r2SCAN with half a core hole run on melt-quenched amorphous InGaZnO4 (quench rate 3 K/ps), mean spectrum of 8 random O atoms, non-defective cell, melt-quench realization 6, spectrum broadened by 1 eV, photon energies calibrated using the experimental ZnO peak (remark: not checked against measurements; a learned potential made the glass) finished: σ_abs at the only O K-edge peak = 1.02 Mb